[PBEsol ΔSCF on r2SCAN+rVV10 geometries] bare Ir(111) surface, surface Ir atom (bonded to 9 Ir, and to Si of the adsorbate; 0.1 Å above the adsorbate-free surface's top heavy atom) beside reacted SiHCl3 (split into Cl2Si (on Ir), H (on Ir) and Cl (on Ir)), coverage 0.98 per nm² (remark: its lab check passed, but had no case like this; other products may be lower): Ir 4f7/2 core-level binding energy (CLBE, Fermi-level reference, aligned to one measured peak) = 60.48 eV, XPS chemical shift of Ir 4f7/2 from the substrate component = -0.33 eV